crystal & symmetry & system & theory & remark & result & experiment \\
\hline
ZnAlPS & - & (11-20) film, about 13 Å thick (on the ordered crystal's own axes), with As for the outermost P & GGA-PBEsol & - & average nearest-neighbour interatomic distance 2.307 angstrom; vertical distance between the top and bottom atoms 12.29 angstrom; separation between a replacement atom and the closest atom in the rest of the thin film 2.370 angstrom & - \\
ZrRuAl & #63 & (100) slab, 8.2 Å film & GGA-PBEsol & - & E_vac − E_F 4.4 eV & - \\
Mg4La2PtPd & Amm2 & - & r²SCAN+SOC & - & density of electronic states g(E) within roughly 0.4 eV on either side of the Fermi level 0.540 states/eV per atom & - \\
AlSnO3 & #162 & (10-11) slab, 10.8 Å film & DFT-LDA & doubtful: it includes the strain energy of another functional's geometry & surface energy σ 1.7 J/m² & - \\
Pd2B & #58 & (001) slab, 7.8 Å film & MACE-MPA-0 (machine-learned potential) & - & surface energy σ 1.8 J/m² & - \\
SrBi2O6 & #162 & sulfur substituting for oxygen, 1 in 18 & r²SCAN & - & ΔE_sub 2.0 eV & - \\
InGa6P7 & #160 & neutral gallium monovacancy (site 5 of 6), 42-atom cell & HSE & - & calculated widest band gap in the vicinity of the Fermi level 1.077 eV; calculated energy of the lowest unoccupied state relative to the highest occupied state 0.000 eV & - \\
molybdenum trioxide-II & #11 & - & vdW-DF & - & calculated widest band gap in the vicinity of the Fermi level 1.946 eV; calculated energy of the lowest unoccupied state relative to the highest occupied state 1.946 eV & MoO3 (α, orthorhombic, Pnma): optical gap = 3.1 eV (powder, 298 K, approximate, UV-Vis diffuse reflectance) \\
YLuW2N6 & #15 & - & optB88-vdW & - & calculated band gap 2.2 eV & - \\
CaO2 & Pna21 & (100) surface, 10.5 Å film & HSE & - & CBM depth below vacuum 1.2 eV & - \\
Fe2C & - & (010) film, about 10 Å thick, with Cr for the outermost Fe & GGA-PBEsol & - & net magnetization 0.9 Bohr magnetons per atom & - \\
CrPSe4 & #2 & neutral selenium monovacancy (site 2 of 4), 36-atom cell & TASK & - & total spin magnetic moment of the cell 17.99 μ_B; maximum atom-resolved spin moment 3.538 μ_B & - \\
GeSi2 & Fmmm & - & AM05 & - & calculated energy of the lowest unoccupied state relative to the highest occupied state 0.048 eV & - \\
V7Rh & #139 & zirconium substituting for vanadium (next to 1 Rh and 13 V), 1 in 28 & HSE12 & - & density of electronic states g(E) within roughly 0.4 eV on either side of the Fermi level 0.681 states/eV per atom & - \\
Sc3Rh2In4 & #174 & gallium substituting for indium (12-fold site), 1 in 12 & r²SCAN & - & density of electronic states g(E) within roughly 0.4 eV on either side of the Fermi level 0.509 states/eV per atom & - \\
Mg2IrZn2 & #15 & (001) slab, 13.2 Å film & HSE & doubtful: it includes the strain energy of another functional's geometry & surface energy σ 1.2 J/m² & - \\
Se2O & #5 & - & M06-2X & - & calculated band gap 4.4 eV & - \\
BaI2O6 & #15 & (110) slab, 12.3 Å film & sX-LDA & - & calculated minimum vertical band gap 4.957 eV & - \\
Ca3Ga4Al2 & #12 & neutral gallium monovacancy (4-fold site), 27-atom cell, from the pure elements & PET-OMAD-S (machine-learned potential) & - & defect formation energy 1.6 eV & - \\
Mg4Pt5Al & #123 & gallium substituting for aluminum, 1 in 4 & r²SCAN & - & lattice parameter a 2.956 angstrom; lattice parameter c 17.49 angstrom; average distance from the dopant site to its 12 nearest neighbors 2.729 angstrom; volume change per atom 0.123 % & - \\
orthorhombic perovskite calcium titanate & - & (001) slab, 10.7 Å film & rigid-ion Morse (force field) & - & surface energy σ 1.7 J/m² & - \\
SrPdZnSn2 & #129 & (100) slab, 4.5 Å film & HSE & - & E_vac − E_F 3.9 eV & - \\
Y2Nb16C9 & C2/m & middle pair & HSE & - & density of electronic states g(E) within roughly 0.4 eV on either side of the Fermi level 0.433 states/eV per atom & - \\
MgLa2IrO6 & #14 & (010) slab, 5.6 Å film & HISS & - & maximum atom-resolved spin moment 0.586 μ_B & - \\
GeSi4C5 & #5 & neutral lithium interstitial, 40-atom cell & r²SCAN & - & calculated widest band gap in the vicinity of the Fermi level 0.760 eV; calculated energy of the lowest unoccupied state relative to the highest occupied state 0.000 eV & - \\
Ag3CuIn3 & #194 & (0001) slab, 11.2 Å film & HSE & doubtful: it includes the strain energy of another functional's geometry & surface energy σ 0.7 J/m² & - \\
Li2SrTa2O7 & #139 & fluorine substituting for oxygen (5-fold site), 1 in 14 & GGA-PBEsol & doubtful & total spin magnetic moment of the cell 0.246 μ_B; maximum atom-resolved spin moment 0.038 μ_B & - \\
Cd6ZnSe3Te4 & #8 & - & GGA-PBEsol & - & shear modulus (VRH average) 15.75 GPa; Hill Young's modulus E_H 42.47 GPa; Poisson's ratio from the Hill-averaged bulk and shear moduli 0.348 & - \\
TiRhZn & #164 & - & GGA-PBEsol & - & density of electronic states g(E) within roughly 0.2 eV on either side of the Fermi level 0.557 states/eV per atom; shear modulus (VRH average) 46.70 GPa; Hill Young's modulus E_H 128.7 GPa; elastic constant C11 285.7 GPa; elastic constant C12 131.9 GPa; elastic constant C13 111.8 GPa & - \\
Pd12AuBi3 & #123 & - & AM05 & - & density of electronic states g(E) within roughly 0.4 eV on either side of the Fermi level 0.528 states/eV per atom & - \\
Y6AsN2S2 & #12 & scandium substituting for yttrium (site 1 of 2), 1 in 24 & r²SCAN & - & lattice parameter a 6.422 angstrom; b lattice parameter 11.24 angstrom; lattice parameter c 6.542 angstrom; average distance from the dopant site to its 5 nearest neighbors 2.565 angstrom; volume change per atom -0.732 % & - \\
Ni3Au4 & #139 & palladium substituting for gold (13-fold site), 1 in 20 & optPBE-vdW & - & density of electronic states g(E) within roughly 0.4 eV on either side of the Fermi level 1.185 states/eV per atom; spin polarization near E_F -27.42 %; total spin magnetic moment of the cell 5.139 μ_B; maximum atom-resolved spin moment 0.533 μ_B & - \\